Computed values

Task: estimate the r²SCAN result for Ca2Rh3Ir2B4 (Fmmm).
Answer: formation enthalpy -0.68 eV per atom

Task: estimate the r²SCAN result for RaMg2(AsO4)2 (R-3).
Answer: formation enthalpy -2.34 eV per atom

Q: What does r²SCAN give for Mg3(SO4)2(OH)2 (P4_32_12)?
A: The formation enthalpy is -2.08 eV per atom.

Q: What does r²SCAN give for ordered SrIn0.25Al0.75 (Pmm2)?
A: The formation enthalpy is -0.29 eV per atom.

Task: estimate the r²SCAN result for Sr2GaSi2 (C2/m).
Answer: formation enthalpy -0.48 eV per atom

Task: estimate the r²SCAN result for MgHf2Zr6 (P-6m2).
Answer: formation enthalpy 0.07 eV per atom

Q: What does r2SCAN+U give for CaMnAs2O7 (P2_1/c)?
A: The formation enthalpy is -2.06 eV per atom.

Q: What does r²SCAN give for Sc3RhO (I4/mcm)?
A: The formation enthalpy is -1.71 eV per atom.

Task: estimate the r2SCAN+rVV10 result for KCu2IBrCl (P2_1/m).
Answer: formation enthalpy -0.94 eV per atom

Task: estimate the r²SCAN result for CaMg11Pd (C2/m).
Answer: formation enthalpy -0.14 eV per atom

Task: estimate the r2SCAN+rVV10 result for C17H16Br2N2 (P-1).
Answer: formation enthalpy -0.02 eV per atom

Q: What does r²SCAN give for Ba3Pt8In (R3m)?
A: The formation enthalpy is -0.75 eV per atom.